DFT results

DFT-PBEsol gives ordered Hf0.4Ti0.6N (I4/mmm, #139) (+0.75% uniaxial strain along [100]) a lattice constant c of 21.62 Å, a density of 9.218 g/cm³, a mean distance to the nearest neighbour of 2.099 Å, a shortest distance from Ti to its first shell of neighbours of 2.034 Å, a longest distance from Ti to its first shell of neighbours of 2.241 Å and a mean transverse strain of -0.187 %.
DFT-PBE gives AlN (-1% biaxial strain in the (10-10) plane) a lattice constant c of 4.966 Å, a density of 3.246 g/cm³, a mean distance to the nearest neighbour of 1.892 Å, a shortest distance from Al to its first shell of neighbours of 1.892 Å, a longest distance from Al to its first shell of neighbours of 1.903 Å and a strain normal to the (10-10) plane of 0.614 %. Measurements on unstrained AlN (P63mc) find a density of 3.255 g/cm³ (ceramic, 98-99.8% purity). Measurements on unstrained AlN (wurtzite, P63mc) find a = 3.112, c = 4.982 Å.
DFT (LDA) predicts that ordered In0.75Ga0.25N (P63mc, #186) (+2% biaxial strain in the (10-10) plane) has a lattice constant c of 5.653 Å, a density of 6.816 g/cm³, a mean distance to the nearest neighbour of 2.023 Å, a shortest distance from Ga to its first shell of neighbours of 1.947 Å, a longest distance from Ga to its first shell of neighbours of 1.970 Å and a strain normal to the (10-10) plane of -1.694 %.
DFT (r2SCAN) predicts that Ir2Cu3Al3 (C2/m) (remark: doubtful) has a lattice constant c of 6.336 Å.
DFT-PBEsol gives ordered Sn0.2Si0.8C (R3m, #160) (-2.4% uniaxial strain along [1-100]) a lattice constant c of 39.25 Å, a density of 4.308 g/cm³, a mean distance to the nearest neighbour of 1.895 Å, a shortest distance from Sn to its first shell of neighbours of 2.045 Å, a longest distance from Sn to its first shell of neighbours of 2.189 Å and a mean transverse strain of 0.420 %.
DFT-PBEsol predicts that ordered CsTlBr0.5Cl2.5 (I4mm, #107) (-3.6% uniaxial strain along [100]) has a lattice constant c of 11.33 Å, a density of 4.509 g/cm³, a mean distance to the nearest neighbour of 2.872 Å, a shortest distance from Tl to its first shell of neighbours of 2.599 Å, a longest distance from Tl to its first shell of neighbours of 3.058 Å and a mean transverse strain of 1.510 %.
DFT-PBEsol predicts that CaMg2Sb2 (P-3m1) (+2.4% biaxial strain in the (10-10) plane) has a lattice constant c of 7.632 Å, a density of 3.849 g/cm³, a mean distance to the nearest neighbour of 2.917 Å, a shortest distance from Ca to its first shell of neighbours of 3.233 Å, a longest distance from Ca to its first shell of neighbours of 3.291 Å and a strain normal to the (10-10) plane of -1.519 %. In the lab, unstrained CaMg2Sb2 (Al2CaSi2 type, P-3m1) shows a = 4.66, c = 7.58 Å (X-ray diffraction) and a density of 3.95 g/cm³ (direct density measurement).
DFT (LDA) predicts that Li2H (P-3m1, #164) (remark: doubtful) has a lattice constant c of 4.852 Å.
PBE+D3(BJ) gives AuBiO2 (P4mm, #99) (remark: doubtful) a lattice constant c of 3.793 Å and a mean distance from the Au site to its 4 nearest neighbours of 2.320 Å.
DFT (r2SCAN) predicts that ordered Zr0.5Ti1.5NbN3 (P4/mmm, #123) (+4.5% uniaxial strain along [100]) has a lattice constant c of 12.98 Å, a density of 6.566 g/cm³, a mean distance to the nearest neighbour of 2.116 Å, a shortest distance from Nb to its first shell of neighbours of 2.125 Å, a longest distance from Nb to its first shell of neighbours of 2.310 Å and a mean transverse strain of -1.180 %.
DFT-PBEsol predicts that ordered Bi2PTe2.5Se0.5 (P3m1, #156) (-2% biaxial strain in the (10-10) plane) has a lattice constant c of 22.45 Å, a density of 7.905 g/cm³, a mean distance to the nearest neighbour of 2.907 Å, a shortest distance from P to its first shell of neighbours of 2.751 Å, a longest distance from P to its first shell of neighbours of 2.882 Å and a strain normal to the (10-10) plane of 1.604 %.
DFT-PBE predicts that FeAg (R-3m, #166) (+1.6% biaxial strain in the (10-10) plane) has a lattice constant c of 14.10 Å, a density of 8.833 g/cm³, a mean distance to the nearest neighbour of 2.729 Å, a shortest distance from Fe to its first shell of neighbours of 2.729 Å, a longest distance from Fe to its first shell of neighbours of 2.844 Å and a strain normal to the (10-10) plane of -1.461 %.
DFT-PBE predicts that ordered Na0.5Li0.5BaAs (P-62m, #189) (+1.5% biaxial strain in the (10-10) plane) has a lattice constant c of 9.625 Å, a density of 4.197 g/cm³, a mean distance to the nearest neighbour of 3.100 Å, a shortest distance from Na to its first shell of neighbours of 3.075 Å, a longest distance from Na to its first shell of neighbours of 3.834 Å and a strain normal to the (10-10) plane of -1.310 %.
DFT-PBE gives Na2Si2O5 (P4/mmm, #123) (-0.5% biaxial strain in the (100) plane) a lattice constant c of 7.532 Å, a density of 3.386 g/cm³, a mean distance to the nearest neighbour of 1.885 Å, a shortest distance from O to its first shell of neighbours of 1.695 Å, a longest distance from O to its first shell of neighbours of 1.761 Å and a strain normal to the (100) plane of 0.724 %. As measured, unstrained Na2Si2O5 (natrosilite (β), P21/c) has a density of 2.51 g/cm³ (calculated from X-ray cell).
DFT-PBEsol gives Ruddlesden-Popper Sr2SnO4 (I4/mmm, #139) (+2.4% biaxial strain in the (100) plane) a lattice constant c of 12.86 Å, a density of 5.534 g/cm³, a mean distance to the nearest neighbour of 2.169 Å, a shortest distance from Sr to its first shell of neighbours of 2.453 Å, a longest distance from Sr to its first shell of neighbours of 2.453 Å and a strain normal to the (100) plane of -1.184 %. Experimentally, unstrained Sr2SnO4 (K2MgF4 type, I4/mmm) has a = 4.037, c = 12.53 Å.
DFT (r2SCAN) predicts that NbW2Ge3Si3 (I4mm, #107) (+2% biaxial strain in the (100) plane) has a lattice constant c of 24.84 Å, a density of 9.408 g/cm³, a mean distance to the nearest neighbour of 2.674 Å, a shortest distance from W to its first shell of neighbours of 2.659 Å, a longest distance from W to its first shell of neighbours of 2.821 Å and a strain normal to the (100) plane of -1.512 %.